Simulation summary

At the r2SCAN level, wurtzite GaN with Mg on 8.33% of the cation sites and Hf on 8.33% of the cation sites (stress-free, one quasi-random Ga40Mg4Hf4N48 cell, uniform polarization reversal through the layered hexagonal structure) (remark: not checked against measurements) shows a switching barrier of 348.3 meV per formula unit, an energy of the reversed state relative to the start, with the dopants left in place of 3.3 meV per formula unit and a spontaneous polarization (half the charge switched along c) of 126.2 μC/cm².